Calculated properties

With r²SCAN+rVV10 on rev-vdW-DF2 geometries, we obtain for an ordered monolayer of the silanetriol C2H8O3Si (O-H* + R-Si(OH)3 → O-Si(OH)2R* + H2O, R = ethyl) on SiO2(0001) (α-quartz, 9.7 geminal SiOH/nm²) (remark: not checked against measurements; the silanes aren't cross-linked; a small difference, which magnifies errors) a ΔE per added molecule (3.25 → 4.87 molecules/nm², ΔE < 0 favorable) of -0.6 eV.
With RPBE//r²SCAN+rVV10, we obtain for an inhibitor layer of acetone (bound by acetone → C3H5O* + ½ H2) on W(110) (clean surface) (1.48 nm² cell) (remark: r2SCAN+rVV10 missed its lab check on layers' densities and losses) a ΔE per molecule added, θ = 4.7 → 5.4 nm⁻² of 1.73 eV.
Calculations on an inhibitor layer of butyltrihydroxysilane (bound by Si(nBu)(OH)3 → SiC4H11O3* + ½ H2) on bare Ru(0001) (1.57 nm² cell) with RPBE//r²SCAN+rVV10 (remark: r2SCAN+rVV10 missed its lab check on layers' densities and losses) yield a ΔE per molecule added, θ = 3.8 → 4.4 nm⁻² of 0.42 eV, a ΔE per molecule added, θ = 4.4 → 5.1 nm⁻² of 2.52 eV and a ΔE per molecule added, θ = 5.1 → 5.7 nm⁻² of 3.14 eV.
Calculations on an ordered monolayer of the phosphonic acid C10H6F17O3P (R-PO(OH)2 → RPO3H* + ½ H2, R = 1H,1H,2H,2H-perfluorodecyl) on bare Cu(111) with optB88-vdW on rev-vdW-DF2 geometries (remark: not checked against measurements; a small difference, which magnifies errors) yield a ΔE per added molecule (2.60 → 3.04 molecules/nm², ΔE < 0 favorable) of -4.9 eV and a ΔE per added molecule (3.04 → 3.64 molecules/nm², ΔE < 0 favorable) of -3.6 eV.
Calculations on an inhibitor layer of hexamethyldisilazane (bound by SiMe3(NHSiMe3) → SiC3H10N* + SiC3H9*) on Mo(110) (clean surface) (1.54 nm² cell) with r²SCAN+rVV10 (remark: this method missed its lab check on layers' densities and losses) yield a ΔE per molecule added, θ = 0 → 0.7 nm⁻² of -2.53 eV, a ΔE per molecule added, θ = 0.7 → 1.3 nm⁻² of -2.38 eV and a ΔE per molecule added, θ = 1.3 → 2 nm⁻² of 0.24 eV.
Calculations on an inhibitor layer of acetic acid (bound by AcOH + OH* → C2H3O2* + H2O) on hydroxylated monoclinic ZrO2(-111), with 4.5 bridging OH per nm² (1.33 nm² cell) with optB88-vdW//r²SCAN+rVV10 (remark: r2SCAN+rVV10 missed its lab check on layers' densities and losses) yield a ΔE per molecule added, θ = 0 → 0.8 nm⁻² of -1.07 eV, a ΔE per molecule added, θ = 0.8 → 1.5 nm⁻² of -1.10 eV, a ΔE per molecule added, θ = 1.5 → 2.3 nm⁻² of -1.11 eV, a ΔE per molecule added, θ = 2.3 → 3 nm⁻² of -0.52 eV, a ΔE per molecule added, θ = 3 → 3.8 nm⁻² of -0.81 eV and a ΔE per molecule added, θ = 3.8 → 4.5 nm⁻² of -0.29 eV.
Calculations on an ordered monolayer of the phosphonic acid C10H6F17O3P (R-PO(OH)2 → RPO3H* + ½ H2, R = 1H,1H,2H,2H-perfluorodecyl) on adsorbate-free Ta(110) surface with r²SCAN+rVV10 on rev-vdW-DF2 geometries (remark: not checked against measurements; a small difference, which magnifies errors) yield a ΔE per added molecule (2.61 → 3.26 molecules/nm², ΔE < 0 favorable) of -3.4 eV and a ΔE per added molecule (3.26 → 3.72 molecules/nm², ΔE < 0 favorable) of -3.8 eV.
With optB88-vdW//r²SCAN+rVV10, we obtain for an inhibitor layer of (dimethylamino)trimethylsilane (bound by SiMe3(NMe2) + H* → SiC3H9* + C2H7N) on β-Si3N4(0001) with 6.0 OH and 6.0 NH per nm² (1.50 nm² cell) (remark: r2SCAN+rVV10 missed its lab check on layers' densities and losses; the slab has a lower form) a ΔE per molecule added, θ = 0 → 0.7 nm⁻² of -1.08 eV, a ΔE per molecule added, θ = 0.7 → 1.3 nm⁻² of -1.15 eV, a ΔE per molecule added, θ = 1.3 → 2 nm⁻² of -1.19 eV and a ΔE per molecule added, θ = 2 → 2.7 nm⁻² of -0.12 eV.
With optB88-vdW//r²SCAN+rVV10, we obtain for an inhibitor layer of ethanol (bound by EtOH + OH* → C2H5O* + H2O) on amorphous HfO2 surface with an OH density of 6.7 nm⁻² (1.19 nm² cell) (remark: r2SCAN+rVV10 missed its lab check on layers' densities and losses; one patch of a glass that a learned potential made) a ΔE per molecule added, θ = 5 → 5.9 nm⁻² of -0.02 eV and a ΔE per molecule added, θ = 5.9 → 6.7 nm⁻² of 0.91 eV.
Calculations on an ordered monolayer of the thiol C6H6S (R-SH → RS* + ½ H2, R = phenyl) on adsorbate-free Pt(111) surface with optB88-vdW on rev-vdW-DF2 geometries (remark: not checked against measurements; a small difference, which magnifies errors) yield a ΔE per added molecule (3.75 → 4.28 molecules/nm², ΔE < 0 favorable) of -0.6 eV and a ΔE per added molecule (4.28 → 5.00 molecules/nm², ΔE < 0 favorable) of -0.9 eV.
Calculations on an ordered monolayer of the carboxylic acid C11H5F17O2 (R-COOH → RCOO* + H*, R = 1H,1H,2H,2H-perfluorodecyl, H* on a surface anion) on bare (111)-oriented Cu2O surface with BEEF-vdW on rev-vdW-DF2 geometries (remark: not checked against measurements; a non-stoichiometric surface may be more stable; a small difference, which magnifies errors; at one density or more, includes a rearrangement of the surface; at one density or more, protons moved, so the layer isn't quite the equation's product) yield a ΔE per added molecule (2.15 → 3.23 molecules/nm², ΔE < 0 favorable) of -2.7 eV.
With rev-vdW-DF2, we obtain for an ordered monolayer of the thiol C11H24S (R-SH → RS* + ½ H2, R = undecyl) on adsorbate-free Ag(111) surface (remark: not checked against measurements; without the metal adatoms that real thiolates bind; a small difference, which magnifies errors) a ΔE per added molecule (3.97 → 4.63 molecules/nm², ΔE < 0 favorable) of -1.6 eV and a ΔE per added molecule (4.63 → 5.56 molecules/nm², ΔE < 0 favorable) of -1.4 eV.
With r²SCAN+rVV10 on rev-vdW-DF2 geometries, we obtain for an ordered monolayer of the alkyne C6H10 (R-C≡CH → RCC* + ½ H2, R = butyl) on adsorbate-free Co(0001) surface (remark: not checked against measurements; a small difference, which magnifies errors) a ΔE per added molecule (3.81 → 4.76 molecules/nm², ΔE < 0 favorable) of -2.2 eV and a ΔE per added molecule (4.76 → 5.44 molecules/nm², ΔE < 0 favorable) of -1.3 eV.
With HSE06-D3(BJ)//r²SCAN+rVV10, we obtain for an inhibitor layer of ethanol (bound by EtOH → C2H5O* + H*, opening a bond of the surface) on dimerized Si(100)-(2×1) surface saturated with one H atom per dimer atom (1.18 nm² cell) (remark: r2SCAN+rVV10 missed its lab check on layers' densities and losses; this layer may not form) a ΔE per molecule added, θ = 0 → 0.8 nm⁻² of -0.86 eV, a ΔE per molecule added, θ = 0.8 → 1.7 nm⁻² of -1.02 eV, a ΔE per molecule added, θ = 1.7 → 2.5 nm⁻² of -0.49 eV and a ΔE per molecule added, θ = 2.5 → 3.4 nm⁻² of -0.54 eV.
Calculations on an inhibitor layer of trimethoxy(phenyl)silane (bound by SiPh(OMe)3 + H* → SiC8H11O2* + CH4O) on amorphous Al2O3 surface with an OH density of 7.2 nm⁻² (1.11 nm² cell) with ωB97M-V//r²SCAN+rVV10 (remark: r2SCAN+rVV10 missed its lab check on layers' densities and losses; one patch of a glass that a learned potential made; sensitive to the site; the full layer is bonded otherwise than a lone molecule; the slab has a lower form) yield a ΔE per molecule added, θ = 1.8 → 2.7 nm⁻² of -0.57 eV and a ΔE per molecule added, θ = 2.7 → 3.6 nm⁻² of 0.36 eV.
Calculations on an inhibitor layer of trimethoxy(propyl)silane (bound by Si(nPr)(OMe)3 → SiC5H13O2* + CH3O*) on amorphous MoO3 slab with a surface OH density of 4.1 per nm², modeling the native oxide on molybdenum (1.46 nm² cell) with r²SCAN+rVV10 (remark: this method missed its lab check on layers' densities and losses; one patch of a glass that a learned potential made; the reference surface relaxed to a lower form) yield a ΔE per molecule added, θ = 0 → 0.7 nm⁻² of -1.06 eV.